Computed values

PBE+D3 run on Mg2ZnO3, (10-10)-oriented film, slab thickness ca. 10 Å, Miller indices {211} in the underlying cubic lattice, Cu substitution at the outermost Mg positions finished: D(E) averaged from about 0.2 eV below to about 0.2 eV above EF = 0.422 states/eV per atom